First-principles data

GGA-PBEsol gives AuInLaSr (F-43m, No. 216) an electronic DOS in a window of about ±0.4 eV centered on the Fermi energy of 0.666 states/eV per atom.
optB86b-vdW gives a neutral Ta-site vacancy (V_Ta) in CoSiTa4 (I422, No. 97) (24-site supercell) an electronic DOS in a window of about ±0.4 eV centered on the Fermi energy of 0.893 states/eV per atom.